Simulation summary

Q: What does r²SCAN give for vacancy-assisted Co migration in NiSi (space group Pnma, No. 62) (Ni sublattice, paired with V_Ni, lattice parameters b < a < c) (remark: not checked against measurements; activation energies built on it missed their lab check)?
A: The Em along [010] is 2.71 eV, the upper bound on the migration barrier for three-dimensional diffusion is 3.01 eV and the highest transition-state energy among the impurity hops, referenced to the ground-state impurity–vacancy complex is 2.71 eV.